Computed values

H-containing amorphous SiOCN (11 at.% H, simulated as Si₄₀O₄₀N₁₈C₁₀H₁₄), one NH3 molecule, at one cell's bottleneck, in a ring of 8 Si, 2 C, 1 N and 5 O atoms, centred 2.22 Å from the nearest atom of the undisturbed glass, closest contact H to N 1.91 Å by transition-state theory on r2SCAN+rVV10 (remark: not checked against measurements; the glass is a bond-switching model; may hold only below about 10^1 Pa; uncertain by an order of magnitude or more; a real film may be far more permeable) → log₁₀[P/(mol m⁻¹ s⁻¹ Pa⁻¹)] (that cell, dilute gas, 25 °C) -23.9
Si at the Σ3 (112)[11̄0] symmetric tilt grain boundary of bcc Mo, one impurity atom per 0.73 nm² by r2SCAN meta-GGA (remark: not checked against measurements) → solute energy at the fracture surface, left in place after cleavage, relative to substitutional solution in bulk Mo (negative = segregates) -1.41 eV